Within scalar-relativistic LDA, the C–Ba pair (neutral atoms, isolated) (lowest electronic state found, relative to the separate atoms) (remark: not checked against measurements) is found to have a pair interaction energy at an interatomic distance of 0.45 Å of 933.0 eV, a pair interaction energy at an interatomic distance of 0.5 Å of 691.9 eV, a pair interaction energy at an interatomic distance of 0.6 Å of 396.1 eV, a pair interaction energy at an interatomic distance of 0.7 Å of 240.0 eV, a pair interaction energy at an interatomic distance of 0.8 Å of 151.4 eV and a pair interaction energy at an interatomic distance of 0.9 Å of 96.15 eV.
an adlayer of OH on Al/Sc-terminated Al3Sc(111) (1.16 nm² cell) was studied in rev-vdW-DF2 (remark: not checked against measurements; the surface itself rearranges), where its mean energy of formation per adsorbate from H2O(g) and H2(g) at 14.6 per nm² equals -1.33 eV.
Within harmonic transition-state theory on rev-vdW-DF2, H transfer to the surface, SiH2OC(CH3)(CHC(CH3)(O))* → SiHOC(CH3)(CHC(CH3)(O))* + H*, on Si-terminated CoSi2(111) (remark: this method missed its lab check on barriers; no saddle, as the path falls straight to the products) is found to have a log10 of the forward rate constant in s⁻¹ at 200 °C of 12.5, a log10 of the forward rate constant in s⁻¹ at 300 °C of 12.6, a log10 of the forward rate constant in s⁻¹ at 400 °C of 12.7 and a log10 of the reverse rate constant in s⁻¹ at 300 °C, per site at unit coverages of 9.3.
An O atom (bonded to 3 In and 1 Ga; 2.91 Å from the defect) at an O vacancy holding one H (charge -1; as H on metal; the missing O was bonded to 2 In and 1 Ga; nearest metals Zn at 1.7 Å, In at 2.0 Å, In at 2.5 Å, Zn at 3.0 Å and Ga at 3.5 Å) in amorphous InGaZnO4 (cooled at 270 K/ps) was studied in r²SCAN (remark: not checked against measurements; a learned potential made the glass; it may ionize in a larger cell; metals trap two of the electrons, and in HSE06 such forms are almost never as stable as charge +1; without the cell's charged background, about 0.2 eV higher per unit of positive charge; with the core hole its sign may differ), where its initial-state O 1s binding energy relative to the average for oxygen in the defect-free film equals 0.36 eV and its initial-state O 1s core-level binding energy shift relative to the same atom in the defect-free structure equals -0.26 eV.